Calculated properties

Ba2 S4 Si1 (P2₁/m, no. 11) was studied in HSE06, where its ΔHf equals -1.80 eV atom⁻¹.
Zr4SO3H4Br4 (R3m) was studied in r2SCAN+D3(BJ), where its ρ equals 4.879 g/cc, its mean nearest-neighbour (NN) spacing equals 2.212 Å, its lattice parameter a equals 6.838 Å, its c equals 19.38 Å, its avg. distance from S to its 6 NNs equals 2.615 Å and its avg. distance from O to its 6 NNs equals 2.239 Å.
Within LDA, a Ta(Zr) center in Heusler Zr₂TiAl (on 1 of 16 sublattice sites) (remark: doubtful) is found to have a total spin moment ms of the cell of 8.235 μ_B.
Within MS-B86bl, As2 K2 Pb1 Sn1 (P3m1, no. 156) is found to have a computed maximum gap around the Fermi energy of 0.375 eV and a computed HOMO-LUMO gap of 0.375 eV.
A (110) film of BeSnSb2 (about 11 Å thick (on the ordered crystal's own axes), with As for the outermost Sb) was studied in v2-sregTM, where its EA equals 4.68 eV.
the Hg2 Mg1 Te3(010) surface (Cc, no. 9) (film thickness 13.7 Å) was studied in HSE06, where its mean nearest-neighbour (NN) spacing equals 2.776 Å, its film thickness t from the outermost nuclear positions equals 12.04 Å and its minimum atomic pair distance r_min equals 2.739 Å.
Ba1 Co1 La2 (R3m, no. 160) was studied in GGA-PBEsol, where its DOS within ~0.4 eV of EF equals 1.036 states/eV per atom.
Within r2SCAN+D3(BJ), the Ag7 Au4 Sb1(110) surface (C2/m, no. 12) (film thickness 11.2 Å) is found to have an E_surf of 1.33 J/m2.
A neutral Vac(Si) center (site 2 of 4) in Al1 Si5 Sr4 Zn2 (P6̄m2, no. 187) (36-atom host supercell) was studied in HISS, where its DOS within ~0.4 eV of EF equals 0.209 states/eV per atom.
A Mn(Si) center (site 1 of 3) in Ge1 Si1 (P6₃mc, no. 186) (on 1 of 18 sublattice sites) was studied in GGA-PBEsol (remark: doubtful: the moment doesn't fit the electron count, so bands are partly filled on this k-mesh), where its total spin moment ms of the cell equals 3.444 μ_B and its largest local magnetic moment (spin contribution) equals 3.042 μ_B.
Within r²SCAN, the Hg1 Mg1 S2(110) surface (Pmc2₁, no. 26) (film thickness 10.6 Å) is found to have an E_surf of 0.40 J/m2.
Within DD-r2SCANH, a neutral Ge(Sn) center in Ge1 Hf2 O8 Sn1 (Pmmm, no. 47) (48-atom host supercell) is found to have a computed maximum gap around the Fermi energy of 4.345 eV and a computed HOMO-LUMO gap of 4.345 eV.
Within mBEEF, the Cl2 I2 Mg1 Rb2(100) surface (I4/mmm, no. 139) (film thickness 5.1 Å) (remark: doubtful: it includes the strain energy of another functional's geometry) is found to have an E_surf of 0.18 J/m2.
Within GGA-PBEsol, O12 Se1 W3 (C2, no. 5) is found to have an electron band mass of 0.63 m₀.
Within SOGGA, the (10-10) surface of Sc3Ir2Co (P-3m1) (11.6 Å film) (remark: doubtful: it includes the strain energy of another functional's geometry) is found to have an E_surf of 2.31 J/m2.
the Cs1 S2 Tb1(112̄0) surface (R3̄m, no. 166) (film thickness 4.1 Å) was studied in GGA-PBEsol, where its largest local magnetic moment (spin contribution) equals 5.877 μ_B.